Calculated properties

We ran PBEsol on neutral As_Sb (site 3 of 5) in In₇PAsSb₅ (P1) (28-atom cell, from the pure elements) and found that its E_form is -0.18 eV.